At the RPBE on rescaled r2SCAN geometries level, a free-standing 0.43 nm thick (100) film of NiAl in Pm-3m (3 atomic layers, both faces Al-terminated) (remark: not checked against measurements) shows an excess energy over the bulk crystal (0 K, surplus atoms referred to Al metal) of 0.431 eV/atom and an excess energy per nominal surface area (0 K, surplus atoms referred to Al metal) of 1.22 J/m².
At the RPBE on rescaled r2SCAN geometries level, a suspended (111)-oriented film, 2.2 nm in thickness, of cubic Rh in Fm-3m, #225 (10 atomic layers) (remark: not checked against measurements) shows an excess energy over the bulk crystal (0 K) of 0.144 eV/atom and an excess energy per nominal surface area (0 K) of 1.79 J/m².
According to DFT-r2SCAN, a free-standing 0.45 nm thick (110) film of W in Im-3m (2 atomic layers) (remark: not checked against measurements) has an excess energy over the bulk crystal (0 K) of 1.489 eV/atom and an excess energy per nominal surface area (0 K) of 3.35 J/m².
At the DFT-r2SCAN level, a free-standing 0.61 nm diameter [100] nanowire of Cu in Fm-3m (9 atoms per repeat) (remark: not checked against measurements) shows an excess energy over the bulk crystal (0 K) of 0.949 eV/atom and an excess energy per nominal surface area (0 K) of 2.01 J/m².
At the PBEsol on rescaled r2SCAN geometries level, a free-standing wire, 1.35 nm across and running along [001], of tetragonal Al2Cu in I4/mcm, #140 (48 atoms per repeat, as Al32Cu16) (remark: not checked against measurements; partly reconstructed from the ideal cut) shows an excess energy over the bulk crystal (0 K) of 0.386 eV/atom and an excess energy per nominal surface area (0 K) of 1.45 J/m².
According to DFT-r2SCAN, a suspended (100)-oriented film, 0.66 nm in thickness, of cubic Ta in Im-3m, #229 (4 atomic layers) (remark: not checked against measurements) has an excess energy over the bulk crystal (0 K) of 0.988 eV/atom and an excess energy per nominal surface area (0 K) of 2.89 J/m².
At the DFT-r2SCAN level, a free-standing 1.22 nm thick (100) film of PtAl in P213 (10 atomic layers, both faces Al/Pt-terminated and cut 0.92 Å above the next Al/Pt layer) (remark: not checked against measurements) shows an excess energy over the bulk crystal (0 K) of 0.230 eV/atom and an excess energy per nominal surface area (0 K) of 1.55 J/m².
At the DFT-r2SCAN level, a free-standing wire, 0.59 nm across and running along [111], of cubic Al in Fm-3m, #225 (12 atoms per repeat) (remark: not checked against measurements; partly reconstructed from the ideal cut) shows an excess energy over the bulk crystal (0 K) of 0.760 eV/atom and an excess energy per nominal surface area (0 K) of 1.14 J/m².
At the PBEsol on rescaled r2SCAN geometries level, a free-standing 2.31 nm thick (100) film of Ir in Fm-3m (12 atomic layers) (remark: not checked against measurements) shows an excess energy over the bulk crystal (0 K) of 0.252 eV/atom and an excess energy per nominal surface area (0 K) of 3.29 J/m².